Calculated properties

Sb adatom on Pd(111)
functional: transition-state theory on PBEsol
remark: the same calculation in r2SCAN+rVV10 missed its lab check on barriers; only a scale, as the barrier is under 3 kT
k$_{hop}$ per path along the easiest direction (T = 400 °C): 2e+11 s⁻¹

(111) surface of iridium with 25% of its fcc hollows occupied by oxygen in a 2×2 superstructure, C atom (bonded to 2 H, N and C) of intact adsorbed HNEtMe, coverage 0.98 per nm²
functional: PBEsol ΔSCF on r²SCAN+rVV10 geometries
remark: its lab check passed, but had no case like this
C 1s binding energy (referenced to the Fermi level, calibrated to one measured line): 285.21 eV

reaction of H$_2$O$_2$ with Sn(OH)$_2$F–OSn(OH)$_3$ (model compound for SnO$_2$) in water that cleaves the Sn–O linkage but not the reagent's O–O bond, 3 further explicit waters, etchant at 1 mol/L, an alternative to the lowest path found, a path on which the metal first binds the new group
functional: PBE0-D3(BJ)/SMD//B3LYP-D4
remark: this method missed its lab check; the metal has fewer neighbors than in many solids, so may react far more easily than its film; the metal may hold too few waters; ωB97M-V's barriers on metals are below measured ones; forms with a further bridge, which can be much lower, were left out
activation free energy at 25 °C (largest rise from the reactants or any earlier minimum): 52.0 kJ/mol

hexagonal La$_2$O$_3$ (P$\bar{3}$m1), Sr$_{La}$, charge -1
functional: r2SCAN
remark: such values missed their lab check
initial-state O 1s BE shift vs. the perfect crystal (avg. of 3 atoms, 2.4 Å from defect center): -0.31 eV
O 1s binding energy shift relative to defect-free bulk in the initial-state approximation (single atom 2.6 Å from the defect centre): -0.28 eV
initial-state O 1s BE shift vs. the perfect crystal (avg. of 2 atoms, 2.8 Å from defect center): -0.20 eV
O 1s binding energy shift relative to defect-free bulk in the initial-state approximation (single atom 2.9 Å from the defect centre): -0.20 eV
O 1s binding energy shift relative to defect-free bulk in the initial-state approximation (single atom 3.6 Å from the defect centre): -0.08 eV

quartz (SiO$_2$) (P3$_2$21), Tc$_{Si}$, net spin 3 μB at charge -2 and 4 μB at charge -3, in a metastable form at charge -2
functional: HSE06
remark: an unsure charge correction; such values missed their lab check
E$_{rel}$ (q = -2, from the q = -3 geometry): 1.44 eV
Huang–Rhys factor in charge state -2, starting from the geometry of charge state -3: 48
ħΩ (charge -2, -2/-3 configuration coordinate): 25 meV
E$_{rel}$ (q = -3, from the q = -2 geometry): 1.43 eV
Huang–Rhys factor in charge state -3, starting from the geometry of charge state -2: 49
ħΩ (charge -3, -2/-3 configuration coordinate): 24 meV

monoclinic ZrO$_2$, Ti$_{Zr}$, net spin 1 μB at charge -1 and 2 μB at charge -2
functional: HISS
remark: this method missed its lab check
trap level E$_t$ − E$_v$ (-1/-2): 5.72 eV
trap depth E$_c$ − E$_t$ (-1/-2): 0.42 eV

the aqueous cleavage of the Si-H bond of Si(SiH3)3-H (a cluster model of silicon) by F⁻, 2 further explicit waters, etchant at 1 mol/L, associative path
functional: LC-ωPBE-D3(BJ)/SMD//B3LYP-D4
remark: this method missed its lab check
reactant-complex free energy at 25 °C, referenced to the free reactants: 32.7 kJ/mol
ΔG‡(TS1) vs. separated reactants (Si–F formation, 25 °C): 60.6 kJ/mol
ΔG$_{IM}$ relative to the sum of the isolated reactants (adduct intermediate, T = 25 °C): 52.0 kJ/mol
G(TS2) − G(separated reactants) for the Si–H bond-breaking and H-transfer step at 25 °C: 108.3 kJ/mol
relative Gibbs energy of the post-reaction complex (25 °C, separated reactants as zero): 4.4 kJ/mol

non-polar orthorhombic (Pbcn) HfO2 with Se on 1.56% of the anion sites, stress-free, Hf32O63Se cell
functional: HSE06 on r²SCAN+rVV10 geometries
remark: not checked against measurements
energy relative to the polar orthorhombic Pca2_1 phase: -28.4 meV per formula unit

amorphous HfO$_2$ with 6.7 F atoms/nm², Cl atom (in ClF; bonded to F) of reacted ClF3 (split into ClF2 (on Hf) and F (on Hf)), coverage 0.84 per nm²
functional: r²SCAN on r²SCAN+rVV10 geometries
remark: one small patch, and a learned potential made the glass; the surface is metastable, as it has a lower form; other products may be lower; less sure, as electrons probably drifted into a level that the hole pulls down
atoms-in-molecules (AIM) charge on Cl with the core vacancy present and its charge counted: 0.72 e
Bader electrons gained by the adsorbate upon core-hole creation (overestimates the charge transfer): 0.35

thermal ALD of Cu on Cu(111) from [Cu(iPr-amd)]2, then AlH3(N(CH3)3), doses: 10 Pa for 2 s then 100 Pa for 10 s, with 5 s purges, iPr-amd: N,N'-diisopropylacetamidinate
functional: a mean-field microkinetic model on rev-vdW-DF2 (worse than guessing on published processes)
remark: this model missed its lab check; the precursor already loosens a ligand as it lands; the model has no sink for the precursor's carbon, so any that stays limits growth; unlimited, CVD-like growth from an endless supply of gas, off the film's composition, with solid Cu9Al4 favoured; the co-reactant alone keeps depositing its own metal
net Cu atom uptake per ALD cycle at 200 °C: 130 atoms/nm²

one Ti adatom at the A step of Al(111), the step with a square microfacet
functional: transition-state theory on RPBE with r²SCAN+rVV10's prefactor
remark: the same calculation in r2SCAN+rVV10 missed its lab check on barriers; the adatom is metastable, as it's lower once it enters or rearranges the surface
adatom jump rate per path on the terrace at 25 °C: 1.6e+10 s⁻¹
adatom jump rate per path on the terrace at 100 °C: 4.7e+10 s⁻¹

Al$_2$MgO$_4$ spinel, Ru$_{Al}$
functional: G₀W₀@r²SCAN + r²SCAN relaxation energies
remark: less sure for a partly filled d or f shell; the host's gap may be too narrow; not converged with the cell's size; not checked against measurements
trap level E$_t$ − E$_v$ (0/-1): 5.43 eV

bare Nb(110), reaction H2 → H* + H* (dissociative adsorption), 1.23 nm² cell
functional: r²SCAN+rVV10
zero-point vibrational contribution to the energy of reaction, with the separated reactants as the zero of energy and the product as the final state: 0.09 eV

amorphous 1:4:1 indium-gallium-zinc oxide, nearest metal to an H on metal at interstitial H (charge -1)
functional: r2SCAN
remark: such values missed their lab check; a learned potential made the glass; some sites include a lasting rearrangement of the glass; most sites probably have a lower form
mean abs(C_Q) of ⁶⁷Zn for 5 sites with Zn as that atom: 24.3 MHz
lowest absolute value of C_Q(⁶⁷Zn) across 5 Zn-occupied sites: 15.3 MHz
maximum magnitude of the ⁶⁷Zn quadrupolar coupling constant C_Q over 5 sites where that atom is Zn: 30.3 MHz
⁶⁷Zn NQCC (C_Q) magnitude scatter (1σ, N = 5 Zn sites): 5.7 MHz
average absolute value of e²qQ/h (C_Q) for ⁷¹Ga at 21 such sites occupied by gallium: 19.2 MHz
absolute ⁷¹Ga C_Q (lowest of 21 sites where that metal is Ga): 5.6 MHz

first transition state in the aqueous oxidation of the Ge-Si bond of GeH(SiH3)(OH)-SiH3 (a cluster model of SiGe) by H2O2 with F⁻, 3 further explicit waters, etchant at 1 mol/L, its parts already together, multistep oxidation; at this point: Si-O forms and H transfer
functional: B3LYP-D4/C-PCM
Ge–Si(leaving group) distance: 2.400 Å
magnitude of the imaginary vibrational frequency: 334 cm⁻¹

bixbyite In$_2$O$_3$ (Ia$\bar{3}$), Pd$_{In}$, charge 0, spin 1/2, on the In site with 6 O at a mean 2.18 Å, about Ci symmetry, nucleus: In with 6 O at 2.14 to 2.24 Å, 3.35 Å from the atom with the most spin, mean of 2 alike, the higher in axial coupling's size of 2 such
functional: r²SCAN on HSE06 geometries
net unpaired spin inside the atomic Voronoi polyhedron: 0.000 electrons

bond scission of adsorbed CH$_3$CHCH that gives CH$_2$CHCH* and H* on rhodium (100)
functional: harmonic transition-state theory on r²SCAN+rVV10//rev-vdW-DF2
remark: the same calculation in rev-vdW-DF2 missed its lab check on barriers
log10 of the forward rate constant in s⁻¹ at 200 °C: 11.1
log10 of the forward rate constant in s⁻¹ at 300 °C: 11.3
log10 of the forward rate constant in s⁻¹ at 400 °C: 11.5
log10(k$_{rev}$/s⁻¹) at 300 °C, per site at unit coverages: 6.5

clean silver (111) surface, ordered monolayer of the phosphonic acid C6H7O3P (R-PO(OH)2 → RPO3* + H2, R = phenyl), 3.97 molecules per nm², 2 per cell
functional: rev-vdW-DF2
remark: this kind of calculation missed its lab check; such changes were mostly too negative
work function change upon coating: 0.24 eV

vacancy-compensated Y-doped Hf$_{0.25}$Zr$_{0.75}$O$_2$ (monoclinic, P21/c) with 6.25% Y on cation sites and 1.56% vacancies on O sites, stress-free, one quasi-random Zr23Hf7Y2O63 cell
functional: HSE06 on r²SCAN+rVV10 geometries
remark: not checked against measurements
E$_{HOMO}$ − E$_{HOMO}$(polar Pca2_1 phase), anion-aligned: 0.05 eV
ΔE$_C$ relative to the polar Pca21 phase (aligned at the anions): 0.32 eV

W (Pm$\bar{3}$n), Ge$_{W}$, the lowest of the inequivalent sites
functional: r2SCAN
QTAIM atomic charge q(Ge): -0.64 e
local magnetic moment on Ge: 0 Bohr magnetons
V$_{rel}$: -2.8 Å3
shortest germanium-tungsten distance: 2.81 Å

Pt2Al3 (P-3m1), free-standing 0.21 nm thick (01-12) film, 3 atomic layers
functional: PBEsol + non-self-consistent spin-orbit coupling on rescaled r²SCAN geometries
N(E$_F$): 0.252 states/(eV atom)

anatase TiO2 (I41/amd), Cu on Ti's site, net spin 3 μB at charge 0 and 2 μB at charge -1
functional: HISS + one-dimensional multiphonon theory with HSE06 coupling
remark: the same atoms are lower as another defect; a real capture probably passes through an excited state; the host also self-traps holes; near or past the s-wave limit, so it only shows fast capture; such values missed their lab check badly, and real capture can be far faster
direct multiphonon hole capture cross-section at 300 K, charge state -1: 3.3e-14 cm²

bare (010) β-Ga$_2$O$_3$, Cl atom (in Cl3Hf; bonded to Hf) of reacted HfCl4 (split into Cl3Hf (on Ga and O) and Cl (on Ga)), coverage 0.73 per nm²
functional: r²SCAN ΔSCF on r²SCAN+rVV10 geometries
remark: not checked against measurements; the surface is metastable, as it has a lower form; other products may be lower
Cl 2p3/2 core-level shift (CLS) from the line of Cl bound to Hf in gas-phase HfCl$_4$: -2.41 eV
Cl 2p3/2 binding-energy shift excluding final-state relaxation, relative to Cl bound to Hf in gaseous HfCl$_4$: -1.42 eV
screening contribution to the Cl 2p3/2 binding energy shift with respect to Cl bound to Hf in gaseous HfCl$_4$: -0.99 eV

3C-SiC, Ag$_{Si}$, 3C polytype, charge -2, spin 1/2, about C3v symmetry, nucleus: Si with 4 C at 1.87 to 1.89 Å, 4.6 Å from the atom with the most spin, mean of 3 alike
functional: r²SCAN on HSE06 geometries
net unpaired spin inside the atomic Voronoi polyhedron: 0.004 electrons

β-Si3N4(0001) with 6.0 NH2 and 6.0 NH per nm², etch step (*N)2HfF2 + HF(g) + H2O(g) → (*N)HfF3 + *NH + H2O(g) (HF breaking the Hf-N back bond, with H2O as the proton's relay; once the site has reacted with 1 HF; Hf in place of the reacting Si atom; the site also has a dative bond to *NH; the site also has a dative bond to *NH2), 1.50 nm² cell
functional: r²SCAN+rVV10
remark: not checked against measurements; other bonds change too
overall reaction energy at the best site identified (reactants and products both separated): -1.50 eV

initially bare (10$\bar{1}$0) surface of GaN after replacing 2.0 N per nm² with 3 F each, removal of one surface atom as GaF3(g), 0.99 nm² cell
functional: r²SCAN+rVV10
remark: not checked against measurements; an upper bound
ΔE$_{rem}$ (minimum over sites found, any ligands supplied by the surface): 4.37 eV

complexation of aqueous Hf(OH)$_4$(H$_2$O)$_2$ by C$_4$H$_6$O$_4$ to form Hf(C$_4$H$_4$O$_4$)(OH)$_2$(H$_2$O)$_2$ plus 2 H$_2$O, ligand, in any protonation state: succinate
functional: DLPNO-CCSD(T)/CBS//B3LYP-D4 plus ωB97M-V/SMD solvation with no outer waters
remark: not checked against measurements, and ωB97M-V/SMD's mean absolute error on binding constants is 9.3 log units
log K at 25 °C: 7.9

AlN(10-10), with one NH2 on each top Al and one H on each top N, C atom (bonded to 3 H and Al; C-Al 1.95 Å) of intact adsorbed AlMe2Cl, coverage 1.08 per nm²
functional: HSE06 ΔSCF on r²SCAN+rVV10 geometries
remark: its lab check passed, but had no case like this
C 1s BE (vs. E$_{vac}$ of the adsorbate-free surface, one-point calibration to experiment): 287.44 eV

TiSi$_2$ (Cmcm), Bi$_{Si}$, the lowest of the inequivalent sites, rich limits set by the pure elements or spontaneous vacancies, ignoring other compounds
functional: PBEsol on r²SCAN geometries
remark: not checked against measurements
dissolution energy of Bi from bulk Bi (Ti-rich): 2.00 eV
dissolution energy of Bi from bulk Bi (Si-rich): 3.01 eV

otherwise H-passivated Si(110) surface, reaction SiH3Cl(g) → SiH3* + Cl* (dissociative adsorption) at two top atoms that face each other across a trough (bare Si and bare Si), 1.25 nm² cell
functional: transition-state theory on HSE06-D3(BJ)//r²SCAN+rVV10
remark: r2SCAN+rVV10 missed its lab check on barriers
log10 k (s⁻¹) for barrier crossing from the adsorbed state, 800 °C: 10.0
log10 k (s⁻¹) for barrier crossing from the adsorbed state, 1000 °C: 10.3

reaction MoH2Cp2* → MoH2(Cp)* + (Cp)* on Si-terminated Mo5Si3(110)
functional: harmonic transition-state theory on RPBE//rev-vdW-DF2
remark: the saddle has no imaginary mode on a rigid slab; DFT didn't follow the whole path
log10(k$_{rev}$/s⁻¹) at 300 °C, per site at unit coverages: -1.6
log10 of the reactive sticking probability at 300 °C: -7.7

the reaction SiCl4* → SiCl3* + Cl* on Ni-terminated δ-Ni2Si(100) (axes b < a < c) precovered with 3.8 SiCl per nm², 1.05 nm² cell
functional: harmonic transition-state theory on r²SCAN+rVV10//rev-vdW-DF2
remark: the same calculation in rev-vdW-DF2 missed its lab check on clean surfaces' barriers; the saddle is mainly another motion than the bond's breaking
log10 of the forward rate constant in s⁻¹ at 200 °C: 7.8
log10 of the forward rate constant in s⁻¹ at 300 °C: 8.5
log10 of the forward rate constant in s⁻¹ at 400 °C: 9.1
log10(k$_{rev}$/s⁻¹) at 300 °C, per site at unit coverages: -1.8